{"compound": "HfSi(210) surface reaction CH2OH* → CHOH* + H* (Si-terminated slab, cell edges b < c < a)", "method": "r²SCAN+rVV10//rev-vdW-DF2", "remark": "the same calculation in rev-vdW-DF2 missed its lab check", "E_a from the adsorbed reactant [eV]": 0.87}
{"compound": "the gas-phase ion-pair formation e⁻ + Pt(CO)2(CNMe) → Pt(CO)2⁺ + CNMe⁻ (as loosely held pieces) + e⁻", "system": "CNMe: methyl isocyanide", "method": "CCSD(T)//ωB97X-D3(BJ)", "remark": "not checked against measurements", "thermodynamic threshold energy at 0 K [eV]": 10.31}